r²SCAN+rVV10 run on MoH5C9O3F3 (P1, #1) finished: m_e* at 24° from the (010) plane normal = 13 m0, electron effective mass along a direction 19° from [01−1] = 33 m0
r2SCAN run on Cu3Au2Zn2 (C2/m) finished: interband ε_2 at 3 eV = 7.7, interband ε_2 at 5 eV = 5.1
r2SCAN run on VFeRh2 (P4/mmm, #123) finished: optical absorption per unit volume of a small spherical particle in water between 400 and 700 nm = 7.2 μm²/μm³, optical absorption per unit volume of a small spherical particle in water between 700 and 1350 nm = 2.9 μm²/μm³
HSE06 run on Na3Y(PO4)2 (C2/m, #12) finished: computed minimum direct band gap = 6.71 eV, computed E_g^SOC = 6.70 eV
HSE06 run on Ba7Sc7F34 (C2/m, #12) finished: computed minimum direct band gap = 0.65 eV
r2SCAN run on CoRh4CuGa2 (P4/mmm, #123) finished: DOS(E_F) = 0.46 per eV per atom
r2SCAN run on titanium (Ti) (P63/mmc, #194) finished: mean atoms-in-molecules (AIM) charge on Ti = 0.02 e
r2SCAN run on Sr2UN3 (Fddd) finished: energy above hull (E_hull) = 0.0 meV/atom, crystal binding energy relative to isolated atoms = 5.29 eV atom⁻¹, ρ = 7.46 g/cc, formation energy E_f calculated with spin–orbit coupling (SOC) = -1.410 eV atom⁻¹